DFT (r2SCAN) gives RhSn2 in Fm-3m, cubic a C44 of 32.29 GPa, a Poisson's ratio (Voigt–Reuss–Hill average) of 0.364, an aggregate compressional wave velocity VP of 4.249 km s⁻¹, a shear sound speed (polycrystalline) of 1.966 km s⁻¹ and a θD^el of 237.6 K.
DFT (LDA) gives Ca2AlSn3Ge4 in Cm, monoclinic a DOS near EF (about ±0.4 eV) of 0.228 states/eV per atom.
optB88-vdW predicts that VTaC in P21/m has a DOS near EF (about ±0.2 eV) of 0.422 states/eV per atom.
DFT (PBEsol) gives Ti3RuZnCd in I4/mmm, tetragonal an atomic volume of 16 Å³ per atom.
DFT (LDA) gives Zr2IClBr4 in Pm, monoclinic (remark: doubtful: it includes the strain energy of another functional's geometry) a ΔHf of -1.7 eV/atom.
DFT (LDA) gives RuTi in R-3m, rhombohedral a DOS near EF (about ±0.4 eV) of 0.300 states/eV per atom.
DFT (r2SCAN) predicts that LaNiSi2 in R-3m, rhombohedral (at the lattice parameters of SrNiSi2) has a DOS near EF (about ±0.2 eV) of 0.382 states/eV per atom, a mean carrier speed at the Fermi energy of 5.692 10⁵ m/s, a directionally averaged bare plasma frequency of 4.386 eV, an intraband plasma frequency ωp (E ∥ ab) of 4.647 eV, a c-axis Drude plasma frequency of 3.809 eV and a ρ0λ averaged over transport directions of 15.64 10⁻¹⁶ Ω m².
DFT (PBEsol) predicts that MgScIrSi in F-43m, cubic has a C44 of 86.08 GPa, a Poisson's ratio (Voigt–Reuss–Hill average) of 0.355, an aggregate compressional wave velocity VP of 5.153 km s⁻¹, a shear sound speed (polycrystalline) of 2.443 km s⁻¹ and a θD^el of 330.7 K.
DFT (PBEsol) gives PtCu2In in I-4m2, tetragonal a ρ0λ averaged over transport directions of 9.804 10⁻¹⁶ Ω m², a basal-plane resistivity scaling figure of merit (ρ0λ) of 11.86 10⁻¹⁶ Ω m², a ρ0λ along c of 7.279 10⁻¹⁶ Ω m² and a Poisson's ratio (Voigt–Reuss–Hill average) of 0.393.
DFT (PBEsol) predicts that TaW3 in Immm (+2% biaxial strain in the (001) plane, other dimensions held) has a min. optical phonon freq. at Γ (imag. as negative) of 146.8 cm^-1.
HSE12s gives CuNb2S5O in P1 (+4.5% uniaxial strain along [010], other dimensions held) a computed band gap Eg of 0.0 eV.
DFT (PBEsol) predicts that Fe2GaV in Fm-3m (remark: without LO-TO splitting) has a highest phonon wavenumber at q = 0 (without LO–TO splitting) of 306 cm^-1.
DFT (r2SCAN) gives Y2NBr3 in C2/m, monoclinic a volumetric mass density of 4.436 g/cm³, an avg. NN distance rNN of 2.587 Å, a lattice parameter a of 17.62 Å, a lattice parameter b of 3.866 Å, a cell parameter along the c axis of 11.38 Å and a β (conventional cell) of 123.5 deg.
PET-MAD-S 1.6 (machine-learned potential) predicts that Ir7Sn in Fm-3m, cubic has a min. optical phonon freq. at Γ (imag. as negative) of 80.17 cm^-1.
DFT (r2SCAN) gives Tl2O6BrCl in R3m an electron effective mass m* of 0.92 m0.
SCAN+rVV10 gives Ca2NbO4 in I4/mmm, tetragonal an atomic volume of 13 Å³ per atom.
DFT (PBEsol) gives Pd3O8 in R-3 a min. optical phonon freq. at Γ (imag. as negative) of 132.0 cm^-1.
DFT (PBEsol) predicts that YRh2B2C in Fmmm has a DOS near EF (about ±0.4 eV) of 0.365 states/eV per atom.
PET-OMAD-S (machine-learned potential) predicts that VZn3 in Pm-3m, cubic has a Hill-averaged shear modulus GH of 68.49 GPa, a Hill-averaged Young's modulus of 175.2 GPa, a C11 of 196.4 GPa, a C12 of 99.92 GPa, a C44 of 86.62 GPa and a Poisson's ratio (Voigt–Reuss–Hill average) of 0.279.
DFT (r2SCAN) gives Ga2CS in I-42d, tetragonal (-3.6% biaxial strain in (100), no Poisson relaxation) (remark: doubtful: two programs disagree under PBEsol) an avg. NN distance rNN of 2.036 Å, a distance from carbon to the closest atom in its first coordination shell of 1.932 Å and a maximum distance from C to its first-shell neighbors of 1.934 Å.
DFT (PBEsol) predicts that SrSnSeO6 in P312, trigonal (at the lattice parameters of CaSnSeO6) (remark: without LO-TO splitting) has a highest phonon wavenumber at q = 0 (without LO–TO splitting) of 704 cm^-1.
optB88-vdW gives InAl3P2Bi2 in Amm2, orthorhombic a highest Gamma-point phonon wavenumber of the calculated cell of 345.7 cm^-1.
DFT (PBEsol) gives RbKBr2F2 in Cmcm, orthorhombic ((100) in-plane biaxial strain of +3%) a static k value of 14.
hybrid DFT (HSE06) gives LaYPtGe in Amm2, orthorhombic (remark: without LO-TO splitting) a highest phonon wavenumber at q = 0 (without LO–TO splitting) of 177 cm^-1.
DFT (r2SCAN) predicts that Ga3PAs2 in P3m1, trigonal has an atomic volume of 22 Å³ per atom.
MACE-MPA-0 (machine-learned potential) gives MnPb4 in Im-3m, cubic an atomic volume of 31 Å³ per atom.
DFT (PBEsol) gives Y2Zn4AlGa3 in C222, orthorhombic an atomic volume of 18 Å³ per atom.
HISS gives Lu4Ti2MgZnN2 in I4/mmm (on the lattice of Sc4Ti2MgZnN2) a DOS near EF (about ±0.2 eV) of 0.331 states/eV per atom.
CAM-B3LYP predicts that Cu2GaSbSe4 in I-42m, tetragonal has an atomic volume of 25 Å³ per atom.
DFT (PBEsol) gives ZrVC in C2/m (on the lattice of ZrTiC) a computed band gap Eg of 0.0 eV.
PET-OMat-S (machine-learned potential) predicts that Hf2Nb2Al3 in P6/mmm, hexagonal has a min. optical phonon freq. at Γ (imag. as negative) of 106.8 cm^-1.
hybrid DFT (HSE06) predicts that HfSi4C5 in Cm, monoclinic has a ΔHf of 0.6 eV/atom.